As measured, NbIr (CuAu type, P4/mmm) has a bulk modulus of 301 GPa. We ran r²SCAN on NbIr (P2₁/m) and found that its bulk modulus is 255 GPa.